Simulation summary

Cl at the Σ5 (210)[001] symmetric tilt grain boundary in bcc Mo, most stable site, one solute atom per 0.89 nm²
functional: r2SCAN meta-GGA
minimum Cl-Mo distance from the solute: 2.43 Å
atoms-in-molecules (AIM) charge of the Cl solute atom: -0.88 e
volume of the Voronoi polyhedron around the Cl solute: 15.7 Å³